Calculated properties

We ran r2SCAN with half a core hole on an O atom (neighbours Zn at 1.98 Å (which has 4 O), Zn at 2.00 Å (5 O), Zn at 2.08 Å (4 O), In at 2.18 Å (5 O); 2.71 Å from the defect) at an O vacancy (charge +2; the missing O was bonded to 2 In and 1 Zn; nearest metals Zn at 2.3 Å, In at 2.3 Å, In at 2.8 Å, In at 3.1 Å and In at 3.2 Å) in amorphous multicomponent oxide with In, Ga and Zn cations in a mole ratio of 2:1:3 (broadening = 1 eV, energy calibrated to expt. ZnO peak) (remark: such values missed their lab check; a learned potential made the glass) and found that its oxygen K-edge photoabsorption onset (defined by σ reaching 0.25 Mb) is 531.31 eV, its O K-edge XAS intensity-weighted average energy (IWAE, 528–548 eV) is 538.60 eV, its E_peak (O K-edge XAS, peak 1 of 4) is 534.1 eV, its photon energy of O K-edge absorption peak 2 of 4 is 536.0 eV, its oxygen K-edge NEXAFS peak position (3rd peak out of 4) is 540.9 eV and its O K-edge XAS peak position (4th of 4 peaks) is 544.3 eV.
When an O atom (of a hydroxyl; neighbours In at 2.17 Å (which has 5 O), In at 2.26 Å (6 O), Zn at 2.26 Å (5 O); H at 0.971 Å; 0.97 Å from the defect) at interstitial H (charge +1; as a hydroxyl; nearest metals In at 2.6 Å, Zn at 2.7 Å, In at 2.8 Å, Zn at 2.9 Å and In at 3.0 Å) in amorphous multicomponent oxide with In, Ga and Zn cations in a mole ratio of 1:2:1 (broadening = 1 eV, energy calibrated to expt. ZnO peak) is calculated with LAK with a full core hole on r2SCAN geometries (remark: such values missed their lab check; a learned potential made the glass), the oxygen K-edge photoabsorption onset (defined by σ reaching 0.25 Mb) is 533.08 eV, the O K-edge XAS intensity-weighted average energy (IWAE, 528–548 eV) is 538.96 eV, the E_peak (O K-edge XAS, peak 1 of 3) is 535.1 eV, the photon energy of O K-edge absorption peak 2 of 3 is 541.5 eV and the oxygen K-edge NEXAFS peak position (3rd peak out of 3) is 547.1 eV.
When an O atom (neighbours Zn at 1.94 Å (which has 5 O), In at 2.09 Å (5 O), In at 2.19 Å (6 O), In at 2.19 Å (6 O)) in amorphous indium zinc oxide with an atomic In:Zn ratio of 1:1 (defect-free quenched configuration #3, spectral broadening 1 eV, measured ZnO peak used as the energy calibration standard) is calculated with LAK with a full core hole on r2SCAN geometries (remark: such values missed their lab check; a learned potential made the glass), the oxygen K-edge photoabsorption onset (defined by σ reaching 0.25 Mb) is 532.30 eV, the O K-edge XAS intensity-weighted average energy (IWAE, 528–548 eV) is 538.17 eV, the E_peak (O K-edge XAS, peak 1 of 2) is 534.5 eV and the photon energy of O K-edge absorption peak 2 of 2 is 537.3 eV.
We ran r2SCAN with a full core hole on an O atom (neighbours In at 2.07 Å (which has 6 O), In at 2.13 Å (6 O), In at 2.15 Å (6 O)) in amorphous multicomponent oxide with In, Ga and Zn cations in a mole ratio of 3:1:2 (defect-free quenched configuration #5, spectral broadening 1 eV, measured ZnO peak used as the energy calibration standard) (remark: such values missed their lab check; a learned potential made the glass) and found that its oxygen K-edge photoabsorption onset (defined by σ reaching 0.25 Mb) is 531.21 eV, its O K-edge XAS intensity-weighted average energy (IWAE, 528–548 eV) is 537.92 eV, its E_peak (O K-edge XAS, peak 1 of 2) is 533.0 eV and its photon energy of O K-edge absorption peak 2 of 2 is 538.0 eV.